The (010) face of Mg2Y3Au3Zn (space group Amm2, orthorhombic) (13.0 Å film) was studied in BEEF-vdW, where its electron work function equals 3.54 eV.
Within GGA-PBEsol, Pb substituting for Mn in CsMnTe2 (space group P-1) (1 in 8) (remark: doubtful: the moment doesn't fit the electron count, so bands are partly filled on this k-mesh) is found to have a computed HOMO-LUMO gap of 0.000 eV.
Within HISS, the (010) face of Mg3S2Se (space group Immm, orthorhombic) (10.6 Å film) is found to have a computed E_g of 3.65 eV.
Within HSE, the point defect S_O (site 1 of 3) in La2Si2O7 (space group C2/m, monoclinic) (1 in 21) is found to have a computed largest gap near E_F of 5.551 eV and a computed HOMO-LUMO gap of 5.551 eV.